Task: estimate the DFT (r2SCAN) result for an O atom (bonded to 1 In, 1 Ga and 1 Zn; 2.50 Å from the defect) at an O vacancy holding one H (charge -1; as H on metal; the missing O was bonded to 2 In and 1 Zn; nearest metals Zn at 1.7 Å, In at 1.7 Å, In at 2.3 Å, Zn at 3.2 Å and In at 3.3 Å) in amorphous InGaZnO4 of low density (5.53 g/cm³) (remark: not checked against measurements; a learned potential made the glass; metals trap two of the electrons, and in HSE06 such forms are almost never as stable as charge +1; without the cell's charged background, about 0.2 eV higher per unit of positive charge; with the core hole its sign may differ).
Answer: ΔEB(O 1s, initial state) with respect to the pristine-film O average -0.12 eV and initial-state ΔBE(O 1s) vs. the same atom without the defect -0.07 eV